Simulation summary

With the study of a defect (r2SCAN, against HSE06's band edges), we obtain for O vacancy in Ca2MgO3 in P-3m1 an E_f(V_O) at E_F = E_VBM + E_g/2 in the O-poor limit of 0.10 eV.
With DFT-r2SCAN, we obtain for PbBi₈Ge₅O₂₄ in I-4, No. 82 an E_form of -1.50 eV/atom.
Calculations on BiMg2VO6 in Cmcm with DFT-r2SCAN yield a magnetization M of 0.00 μB per atom.
Calculations on Sc₂Cu₂In in P4/mbm, No. 127 with DFT-r2SCAN yield a calculated density of 6.16 g cm⁻³, an energy above the lowest-energy combination of other phases of -36 meV per atom, a cohesive energy of 4.07 eV/atom and a density of states at the Fermi level of 0.69 per eV per atom.
With DFT-HSE06, we obtain for Al2Si2O7 in C2/c a calculated bandgap energy of 7.17 eV.
With DFT-r2SCAN, we obtain for BaZnBe₂O₄ in P-62c, No. 190 a V/N of 12.1 Å³ per atom.
With DFT-r2SCAN, we obtain for a (0001)-oriented surface of Ba₂Pb(AsO₄)₂ in R-3m, No. 166 a surface energy γ of 0.50 J m-2.
With r2SCAN+U, we obtain for FeMo₇(P₂O₇)₈ in P-1, No. 2 a calculated density of 3.39 g cm⁻³ and an energy above the lowest-energy combination of other phases of 8 meV per atom.
Calculations on ordered Ba₀.₂₅Sr₀.₇₅ZrO₃ in I4mm, No. 107 with r2SCAN+rVV10 yield a calculated bandgap energy of 3.81 eV.
Calculations on a (011)-oriented surface of MnP-type palladium monosilicide in Pnma, No. 62 with DFT-r2SCAN yield an E_ads(H) from r2SCAN of -0.66 eV.
Calculations on gallium(III) sulfide in C2/c, No. 15 with DFT-HSE06 yield a calculated bandgap energy of 0.88 eV. As measured, Ga2S3 (α, monoclinic, Cc) has an optical gap of 3.44 eV.
Calculations on SrCr2O7 in P42/nmc with DFT-HSE06 yield a calculated bandgap energy of 3.92 eV.